Calculated properties

| crystal | theory | remark | activation barrier from the separately adsorbed reactants [eV] |
|---|---|---|---|
| the reaction Al(CH3)3* + RhCl(PF3)2* → Al(CH3)3Cl* + Rh(PF3)2* on Al/Rh-terminated RhAl(110) | optB88-vdW//rev-vdW-DF2 | the same calculation in rev-vdW-DF2 missed its lab check; only an estimate, as no saddle converged | 0.18 |
| the reaction Ir(CH2CHCHCH2)* + O* → Ir* + CH2CHCH(CH2)O* on Ir(111) | r2SCAN+rVV10//rev-vdW-DF2 | the same calculation in rev-vdW-DF2 missed its lab check; the saddle is only one stage's, and another may be higher; a much lower path may exist; DFT didn't follow the whole path | 2.13 |
| the reaction TiI4* + Si* → TiI3* + SiI* on Si-terminated C54-TiSi2(111) | rev-vdW-DF2 | this method missed its lab check; the surface itself rearranges | 0.11 |
| surface step AlCl2* + CoCl2* → AlCl3* + CoCl* on the Al/Co-terminated (110) face of CoAl | r2SCAN+rVV10//rev-vdW-DF2 | the same calculation in rev-vdW-DF2 missed its lab check; the energy of spin polarization is rev-vdW-DF2's; the program warned about an electronic state; may be too high, as its change with spin is borrowed; only an estimate, as no saddle converged; the slab's lower magnetic state isn't used | 0.47 |
| reaction MoCp2* + O* → Mo(cyclo[CCHCHCHCH])(Cp)* + OH* on Mo(321) | RPBE//rev-vdW-DF2 | the barrier may be far too high, as the path may not begin at the reactant's lowest pose | 1.81 |
| the reaction CH2CHCHCHO* + O* → CH2CHCHCO* + OH* on Rh(111) | optB88-vdW//rev-vdW-DF2 | the same calculation in rev-vdW-DF2 missed its lab check | 1.41 |
| the reaction RuCl4* + Al* → RuCl3* + AlCl* on Al-terminated RuAl(100) | RPBE//rev-vdW-DF2 | the saddle is only one stage's, and another may be higher; DFT didn't follow the whole path | 0.61 |
| reaction Zr(Cp)* + H* → Zr* + CpH* on Si-terminated ZrSi2(021) (axes c < a < b) | rev-vdW-DF2 | this method missed its lab check; only an estimate, as no saddle converged | 3.51 |
| the reaction Ti(CH3CH(CH3)O)* + H* → Ti* + CH3CH(CH3)OH* on N/Ti-terminated TiN(100) | RPBE//rev-vdW-DF2 | the saddle is only one stage's, and another may be higher; DFT didn't follow the whole path | 1.41 |
| reaction of Ti(N(CH3)2)2Cl2* with Al(C2H5)2* to form Ti(N(CH3)2)2Cl* and Al(C2H5)2Cl* on Al-terminated Al3Ti(110) | rev-vdW-DF2 | this method missed its lab check | 0.63 |
| the reaction Al(C2H5)2* + Ta(CH3)3Cl2* → Al(C2H5)2Cl* + Ta(CH3)3Cl* on Al-terminated Al3Ta(110) | optB88-vdW//rev-vdW-DF2 | the same calculation in rev-vdW-DF2 missed its lab check; an adsorbed state has a lower form, perhaps behind a barrier; a lower minimum lies just before the saddle; the top lies below the separated reactants or products | -0.66 |
| reaction HCl* + O* → OH* + Cl* on Al-terminated γ-TiAl(110) | rev-vdW-DF2 | this method missed its lab check | 0.07 |
| c-[C(C(C)(CH3))CHCHC(CH2)CHCH]* + O* → c-[C(C(C)(CH2))CHCHC(CH2)CHCH]* + OH* on Ru(0001) | RPBE//rev-vdW-DF2 | the barrier may be too low, as DFT didn't follow the whole path | 1.59 |
| the reaction HI* + O* → OH* + I* on Si-terminated tetragonal MoSi2(112) | r2SCAN+rVV10//rev-vdW-DF2 | the same calculation in rev-vdW-DF2 missed its lab check; the surface itself rearranges; the top lies below the separated reactants or products | -0.07 |
| the reaction RhCl(CO)2* + SiH3* → Rh(CO)2* + SiH3Cl* on Si-terminated MnP-type RhSi(011) (axes b < a < c) | RPBE//rev-vdW-DF2 | further bonds break past the saddle | 0.53 |
| the reaction MoBr4* + SiH3* → MoBr3* + SiH3Br* on Si-terminated Mo3Si(110) | RPBE//rev-vdW-DF2 | only an estimate, as no saddle converged | 0.79 |